Computed values

With DFT (r2SCAN), we obtain for Co2 Ge2 Zn1 (P-3m1) a ΔEf of 0.0 eV/atom.

With DFT (r2SCAN), we obtain for Au2GeSTe2 (P3m1) a ΔEf of 0.0 eV/atom.

Calculations on Cs1 I6 La1 Na2 (R3) with PET-OMAD-S (machine-learned potential) yield a ΔEf of -1.5 eV/atom.

Calculations on Ta2VN3 (Cm) with hybrid DFT (HSE06) yield a ΔEf of -1.3 eV/atom.

With r²SCAN+SOC, we obtain for ordered LaZn1.5Hg1.5Si (C2) a ΔEf of -0.5 eV/atom.

With PBEsol+D3(BJ), we obtain for Al1 As2 In5 Sb4 (P3m1) (remark: doubtful: it includes the strain energy of another functional's geometry) a ΔEf of 0.0 eV/atom.

With hybrid DFT (HSE06), we obtain for CsZnBiF6 (P312) a ΔEf of -2.6 eV/atom.

Calculations on Cl1 Li2 Na1 Se1 (I4mm) with SCAN+rVV10 yield a ΔEf of -1.6 eV/atom.

Calculations on Mo1 Nb4 Si1 (Cmmm) with DFT-PBEsol yield a ΔEf of -0.2 eV/atom.

Calculations on Co3 Ge2 Sn2 (Immm) with PET-OMat-S (machine-learned potential) yield a ΔEf of 0.0 eV/atom.

With hybrid DFT (HSE06), we obtain for Ba3 O1 S2 (P-3m1) a ΔEf of -2.3 eV/atom.

With DFT-PBEsol, we obtain for Ni4 W1 (R-3m) a ΔEf of 0.2 eV/atom.

Calculations on Ba1 Sc1 Sn1 (P4/nmm) with revTPSS yield a ΔEf of -0.6 eV/atom.

Calculations on ordered PbTi0.5Zr0.5O3 (P4mm) with DFT (r2SCAN) yield a ΔEf of -2.6 eV/atom.

With MS1, we obtain for ordered SrCaMg0.5Cd0.5AsSb (Cm) a ΔEf of -1.0 eV/atom.

Calculations on Al4 As3 B2 N3 (P3m1) with hybrid DFT (HSE06) yield a ΔEf of -0.3 eV/atom.

Calculations on Mo1 Nb1 Si1 Ti1 (P4mm) with r²SCAN+rVV10 yield a ΔEf of -0.4 eV/atom.

With RPA@r²SCAN, we obtain for As2 Ga1 N3 (P3m1) a ΔEf of 0.4 eV/atom.

With DFT-PBEsol, we obtain for Ag1 Cs2 F6 Tl1 (Fm-3m) a ΔEf of -2.1 eV/atom.

With DFT (r2SCAN), we obtain for C1 N3 Ti2 V2 (Cmmm) a ΔEf of -1.4 eV/atom.

With DFT (r2SCAN), we obtain for Ge4 Pb3 Sn1 (P3m1) a ΔEf of 0.2 eV/atom.

Calculations on ordered Mg1.5Zn0.5Ag (Cmmm) with hybrid DFT (HSE06) (remark: doubtful: it includes the strain energy of another functional's geometry) yield a ΔEf of -0.2 eV/atom.

With r²SCAN-L, we obtain for C3 Nb1 Ta5 (P3m1) (remark: doubtful: it includes the strain energy of another functional's geometry) a ΔEf of -0.7 eV/atom.

With DFT (r2SCAN), we obtain for Ga5 In1 P1 Sb5 (P3m1) a ΔEf of -0.2 eV/atom.

With DFT-PBEsol, we obtain for Cs1 K1 Li2 Te4 Zr1 (P2) a ΔEf of -1.0 eV/atom.

Calculations on ordered In0.2Al0.8P0.8Sb0.2 (R3m) with hybrid DFT (HSE06) (remark: doubtful: it includes the strain energy of another functional's geometry) yield a ΔEf of -0.5 eV/atom.

With DFT (r2SCAN), we obtain for Bi2 Cu1 La1 (P4/nmm) a ΔEf of -0.6 eV/atom.

With PET-OMat-S (machine-learned potential), we obtain for ordered Sc0.25In0.25Ga0.5N (P3m1) a ΔEf of -0.6 eV/atom.

Calculations on MgLa2HfO6 (R-3) with DFT (r2SCAN) yield a ΔEf of -3.6 eV/atom.

With BLYP, we obtain for PdGe (palladium monogermanide) (P4/nmm) a ΔEf of -0.3 eV/atom.

With hybrid DFT (HSE06), we obtain for Pd1 Pt1 (P-6m2) a ΔEf of 0.0 eV/atom.

With OFR2, we obtain for Hf2 N4 Ti3 (P-3m1) a ΔEf of -1.8 eV/atom.